Simulation summary

Crystal; Space group; Method; Result
Ti5CN4; R-3m; phonons alone in r2SCAN, at 300 K; electron mean free path λ at 300 K (r2SCAN) 4.3 nm
TiV3O9; C2/m; HSE06, on the structure from r2SCAN+U; optical dielectric constant 5.90
GaO; Imm2; r2SCAN meta-GGA; maximum directional lattice thermal conductivity at 300 K from the Boltzmann transport equation with r2SCAN 43.22 W/mK
GeVO(PO4); P-1; r2SCAN+U; calculated smallest direct gap 1.55 eV